Within r2SCAN+rVV10, the reaction Mg-O + NH3 → Mg-NH2 + H-O of one molecule with one Mg-O bond in amorphous MgSiO3 (at one 1.91 Å bond picked for a low transition state, with the attacked Mg bonded to 5 O, and the leaving O to 1 Si and 2 Mg at angles of 88° and 170° to the bond, at the transition state) (remark: a learned potential made the glass; other bonds change too; the attacked bond doesn't fully break) is found to have a Bader charge on Mg at the site of attack of 1.71 e, a net atomic charge of the leaving O from Bader analysis of -1.54 e, a q_Bader(N of the molecule) of -1.56 e and a net Bader charge on the transferring H of 0.66 e.